Q: What does HSE06 give for cubic IrGe<sub>2</sub> [No. 225]?
A: The frequency of the lowest Γ-point optical mode (negative values denote imaginary frequencies) is 169.3 cm⁻¹.

Q: What does r2SCAN give for tetragonal LaPdAgGa<sub>2</sub> [No. 119]?
A: The frequency of the lowest Γ-point optical mode (negative values denote imaginary frequencies) is 45.99 cm⁻¹.

Task: estimate the PBEsol result for tetragonal Cu<sub>2</sub>ZnI<sub>4</sub> [No. 121].
Answer: frequency of the lowest Γ-point optical mode (negative values denote imaginary frequencies) 51.13 cm⁻¹, average electronic part of the relative permittivity 5.828 and n<sub>∞</sub> (orientational average) 2.414

Q: What does HSE06 give for hexagonal Mg<sub>3</sub>Sc<sub>3</sub>Rh<sub>2</sub> [No. 189]?
A: The frequency of the lowest Γ-point optical mode (negative values denote imaginary frequencies) is 84.49 cm⁻¹.

Task: estimate the PBEsol result for tetragonal Hf<sub>4</sub>IrAu [No. 123] (+3% uniaxial deformation along [001]).
Answer: frequency of the lowest Γ-point optical mode (negative values denote imaginary frequencies) 63.92 cm⁻¹

Q: What does HSE06 give for tetragonal RhCoP [No. 129]?
A: The frequency of the lowest Γ-point optical mode (negative values denote imaginary frequencies) is 110.9 cm⁻¹.

Q: What does r2SCAN give for orthorhombic Ag<sub>3</sub>VS<sub>2</sub>Se<sub>2</sub> [No. 35]?
A: The frequency of the lowest Γ-point optical mode (negative values denote imaginary frequencies) is 33.51 cm⁻¹.

Task: estimate the PBEsol result for Al2SSe2 [Cm].
Answer: frequency of the lowest Γ-point optical mode (negative values denote imaginary frequencies) 51.00 cm⁻¹

Task: estimate the r2SCAN result for tetragonal InGa<sub>3</sub>P<sub>2</sub>Sb<sub>2</sub> [No. 115] ((001)-plane biaxial strain: -3%, cell clamped out of plane).
Answer: frequency of the lowest Γ-point optical mode (negative values denote imaginary frequencies) 47.56 cm⁻¹

Q: What does r2SCAN+rVV10 give for orthorhombic boron monoselenide (BSe) [No. 42]?
A: The frequency of the lowest Γ-point optical mode (negative values denote imaginary frequencies) is 122.6 cm⁻¹.

Q: What does PET-MAD-S 1.6 (machine-learned potential) give for chalcopyrite copper gallium disulfide ((001)-plane biaxial strain: +1.5%, cell clamped out of plane)?
A: The frequency of the lowest Γ-point optical mode (negative values denote imaginary frequencies) is 74.59 cm⁻¹.

Task: estimate the PBEsol result for Mg4SSe2Te [P-4m2].
Answer: frequency of the lowest Γ-point optical mode (negative values denote imaginary frequencies) 47.23 cm⁻¹, average electronic part of the relative permittivity 4.921, n<sub>∞</sub> (orientational average) 2.218 and extraordinary minus ordinary refractive index 0.002